We ran DFT-PBEsol on the band of the O-H stretch of hydrogen-bonded OH bonded to Si (2 modes per cell) at the reacting site before the step O-H* + O-MoOCl3* → (O)2MoOCl2* + HCl (earlier: MoOCl4 binds at O-H and loses Cl as HCl) on a-SiO2 (4.1 OH/nm²) (1.5 nm² surface cell) (remark: not checked against measurements; one small patch, and a learned potential made the glass) and found that its infrared intensity (per cell, field normal to the surface) is 160 km/mol.